Simulation summary

low-density a-InGaZnO4 (ρ = 5.53 g/cm³), O atom (bonded to 3 In and 1 Ga; 2.75 Å from the defect) at an O vacancy holding one H (charge +1; as H on metal; the missing O was bonded to 2 In, 1 Ga and 1 Zn; nearest metals Ga at 1.8 Å, In at 2.2 Å, In at 2.6 Å, Zn at 3.6 Å and Zn at 3.7 Å) / HSE06 on r2SCAN geometries (remark: such values missed their lab check; a learned potential made the glass; includes a lasting rearrangement of the glass) / ¹⁷O quadrupolar coupling constant C_Q -2.70 MHz